Calculated properties

HSE06-D3(BJ)//r²SCAN+rVV10 predicts that the etch step (*N)2(*NH)Si(NH2) + HF(g) + NH3(g) → (*N)(*NH)SiF(NH2) + *NH + NH3(g) (HF breaking the Si-N back bond (to *N), with NH3 as the proton's relay) on amorphous Si3N4 surface terminated with 4.3 NH2 and 4.3 NH per nm² (Si center with Si-N distances of 1.71, 1.71, 1.81 and 1.85 Å before reaction, 1.81 Å bond cleaved, 1.16 nm² simulation cell) (remark: one patch of a glass that a learned potential made; one site of one small amorphous model; the surface is metastable, as it has a lower form) has a theoretical electronic gap of the starting thin slab model, counting surface states of 4.34 eV, a vacuum-referenced highest occupied eigenvalue of the slab prior to the step of -5.17 eV and a LUMO level of the slab before the etch step (E_vac = 0) of -0.83 eV.